## Al2AsB2N2P (Pmm2)
DFT-LDA results
remark: doubtful: it includes the strain energy of another functional's geometry
energy relative to the composition-weighted average of AlBNAs and AlBNP in their P-6m2 forms: -4.601 meV per atom

## Ta2C, (10-10) film, about 8 Å thick, with Ti for the outermost Ta
r2SCAN meta-GGA results
electronic DOS in a window of about ±0.2 eV centered on the Fermi energy: 0.482 states/eV per atom
DOS spin polarization near E_F: 40.35 %